DFT results

Task: estimate the HISS result for a molybdenum substitutional on hafnium in baddeleyite-type hafnium oxide (net spin 1 μB at charge +1 and 2 μB at charge 0) (remark: the host also self-traps holes; such values missed their lab check).
Answer: vertical transition energy for radiative hole capture, initial charge state 0 1.81 eV and Franck-Condon photoionization energy for hole release from charge +1 4.01 eV